formula; symmetry; theory; remark; result
W5Se8; C2/m, No. 12; r2SCAN; -; mean first-shell distance at the Se site 2.596 Å
CsRbBr2I4; R-3m; PBEsol; -; m_e* 0.73 m₀
Zn2SeTe; Pmmn, No. 59; HSE06; doubtful: it includes the strain energy of another functional's geometry; formation energy per atom -0.39 eV atom⁻¹
BaPAs; P2_1/m, No. 11; HSE06; -; calculated band gap 0.00 eV